Simulation summary

r2SCAN gives the (0001) surface of MnCu2 in P-3m1 (12.5 Å film) (remark: doubtful) a work function of 5.09 eV.

PBE gives the (010) surface of HfZrN2 in C2/m (4.8 Å film) a work function of 3.45 eV.

As measured, NiSi (Pnma) has a work function of 4.82 eV. r2SCAN+rVV10 predicts that a (010) slab of nickel monosilicide in Pmmn (4.9 Å film) has a work function of 4.71 eV.

PBEsol predicts that a (11-20) slab of HfMoN2 in P-6m2 (5.9 Å film) has a work function of 4.00 eV.

rVV10 predicts that a (010) slab of LiBi2 in Cmcm (7.6 Å film) has a work function of 4.23 eV.

LDA predicts that an atomically thin sheet of MoReS4 in C2/m (3 layers) has a work function of 4.73 eV.

r2SCAN gives the (11-20) surface of WSiC2 in P63mc (7.8 Å film) a work function of 4.66 eV.

PBE+D3(BJ) gives an atomically thin sheet of HfSeTe in P3m1 (4 layers) (remark: doubtful) a work function of 4.85 eV.